According to RPBE//rev-vdW-DF2, cyclo[C(C)CCHCHCHCH]_ad → CCHCHCHCHCC_ad on the (10$\bar{1}$5) surface of Ru has a reaction barrier measured from the adsorbed reactant of 0.83 eV.
According to rev-vdW-DF2, the surface reaction BH$_2$OC(CH$_3$)(CHC(CH$_3$)(O))_ads → acac_ads + BH$_2$_ads on Mo(111) (acac: acetylacetonate) (remark: this method missed its lab check) has a reaction barrier measured from the adsorbed reactant of 0.25 eV and an apparent activation energy relative to the gas-phase reactant of -2.76 eV.
At the rev-vdW-DF2 level, Rh(111): cyclo[C(CHCH)CHCHCHCH]* → cyclo[C(CHC)CHCHCHCH]* + H* (remark: this method missed its lab check) shows a reaction barrier measured from the adsorbed reactant of 0.55 eV.